Q: What does DD-PBE0 on HSE06 geometries give for a barium-on-hafnium substitution next to a vacant oxygen site (BaHf–VO) in m-HfO2 (charge -3, spin 1/2, on the O site with 3 Hf at a mean 2.08 Å, about C1 symmetry, nucleus: Hf with 7 O at 2.11 to 2.24 Å, 3.23 Å from the atom with the most spin)?
A: The spin density integrated over the atom's Voronoi cell is 0.116 electrons.

Task: estimate the DD-PBE0 on HSE06 geometries result for a nitrogen-on-oxygen substitution next to a nitrogen-on-oxygen substitution (NO–NO) in A-type La2O3 (charge -1, spin 1/2, on the O site with 6 La at a mean 2.73 Å and the O site with 4 La at a mean 2.39 Å, about Cs symmetry, nucleus: La with 6 O at 2.35 to 2.74 Å and 1 N at 2.74 Å, 2.74 Å from the atom with the most spin, mean of 2 alike) (remark: this charge is never the stable one).
Answer: spin density integrated over the atom's Voronoi cell 0.012 electrons